compound; symmetry; system; method; remark; result; experiment
palladium; -; -; SevenNet-l3i5 (machine-learned potential); -; bulk modulus B 166 GPa; bulk modulus = 180.8 GPa (298 K, isothermal)
Mo1 S2 Te2 W1; No. 156; neutral Mo vacancy defect (v_Mo) (next to 3 S and 3 Te), 36-atom simulation cell, with respect to the elemental phases; PBE+D3(BJ); -; energy of formation 3.89 eV; -
molybdenum; -; (001) surface plane, d_slab = 6.3 Å; DFT-LDA; doubtful: it includes the strain energy of another functional's geometry; specific surface energy 3.81 J/m²; Mo (bcc, Im-3m): mean surface energy = 2.2 J/m²
WZ aluminium arsenide; -; (10-10) surface plane, d_slab = 14.0 Å; revPBE; doubtful: it includes the strain energy of another functional's geometry; specific surface energy 0.60 J/m²; -
4H-carborundum; -; Al atom occupying a Si lattice site (Al_Si) (site 2 of 2), 1 in every 16 substituted; GGA-PBE; doubtful: it includes the strain energy of another functional's geometry; substitution energy 1.65 eV; -
HfNbCN; R3m; (11-20) surface, 6.3 Å film; GGA-PBE; -; average DOS within approximately ±0.2 eV of the Fermi level 0.422 states/eV per atom; -
Ge1 Ni2 Si1; No. 31; (100) surface plane, d_slab = 6.8 Å; optB88-vdW; -; average DOS within approximately ±0.2 eV of the Fermi level 0.446 states/eV per atom; -
Al1 As3 Ga1 In1; -; thin (11-20)-oriented layer, approximately 8 Å thick, indexed in the ordered unit cell, with Sb on the outermost As sites; HSE06@PBE; -; conduction band minimum below the vacuum level 3.74 eV; -